{"compound": "one Ti adatom on 6% biaxially tensile-strained free-standing monolayer 1H-MoS2 with two S vacancies, one on each face, as near as they can be", "method": "rev-vdW-DF2 on r2SCAN+rVV10 geometries", "remark": "the same calculation in r2SCAN+rVV10 missed its lab check; the saddle is unconfirmed", "E_TS − E_free atom for penetration through the sheet [eV]": -4.82, "ΔE_TS for passing through the sheet (ref. adatom on pristine sheet) [eV]": -1.51}
{"compound": "one Co atom on free-standing pristine monolayer 1H-WSe2, at 6% biaxial tension", "method": "r2SCAN+rVV10", "remark": "this method missed its lab check; may not be converged", "E_TS − E_free atom for penetration through the sheet [eV]": -1.94, "saddle-point energy for Co permeation through the sheet, relative to bulk Co [eV]": 2.95}
{"compound": "one Bi atom on free-standing graphene with a six-atom hole (one ring) whose 6 rim atoms are replaced by O", "method": "HSE06+rVV10 on r2SCAN+rVV10 geometries", "remark": "the same calculation in r2SCAN+rVV10 missed its lab check; the top is a crossing of two electronic states", "E_TS − E_free atom for penetration through the sheet [eV]": 1.18, "ΔE_TS for passing through the sheet (ref. adatom on pristine sheet) [eV]": 1.38}
{"compound": "lone iron atom on a free-standing one-layer 1T-PtSe2 membrane with one missing Se atom in the top face", "method": "r2SCAN+rVV10", "remark": "this method missed its lab check; an electronic state is unsure", "E_TS − E_free atom for penetration through the sheet [eV]": -2.69, "saddle-point energy for Fe permeation through the sheet, relative to bulk Fe [eV]": 2.19, "ΔE_TS for passing through the sheet (ref. adatom on pristine sheet) [eV]": -0.52}
{"compound": "lone niobium atom on a free-standing one-layer 1T-PtS2 membrane with one missing S atom in the top face", "method": "rev-vdW-DF2 on r2SCAN+rVV10 geometries", "remark": "the same calculation in r2SCAN+rVV10 missed its lab check", "E_TS − E_free atom for penetration through the sheet [eV]": -5.14}
{"compound": "lone Rh atom on free-standing trigonal-prismatic (1H) monolayer MoS2 with two O replacing the stacked S pair of one column", "method": "rev-vdW-DF2 on r2SCAN+rVV10 geometries", "remark": "the same calculation in r2SCAN+rVV10 missed its lab check", "E_TS − E_free atom for penetration through the sheet [eV]": 0.20, "ΔE_TS for passing through the sheet (ref. adatom on pristine sheet) [eV]": 3.49}
{"compound": "lone chromium atom on a free-standing one-layer 1T-TiS2 membrane with one missing S atom in the top face", "method": "r2SCAN+rVV10", "remark": "this method missed its lab check", "E_TS − E_free atom for penetration through the sheet [eV]": -1.08, "saddle-point energy for Cr permeation through the sheet, relative to bulk Cr [eV]": 2.67, "ΔE_TS for passing through the sheet (ref. adatom on pristine sheet) [eV]": 2.19}
{"compound": "lone Hf atom on a substrate-free pristine hexagonal bilayer SiO2 membrane", "method": "RPBE on r2SCAN+rVV10 geometries", "remark": "the same calculation in r2SCAN+rVV10 missed its lab check", "E_TS − E_free atom for penetration through the sheet [eV]": 0.74}